First-principles data

crystal & symmetry & functional & theoretical E$_g$^dir [eV] \\
\hline
InGa2PAs2 & Imm2 & DFT-LDA & 0.254 \\